Simulation summary

- La2Ir (P-3m1), neutral La interstitial, 27-atom cell: HSE12 density of states within about 0.4 eV of the Fermi level 0.670 states/eV per atom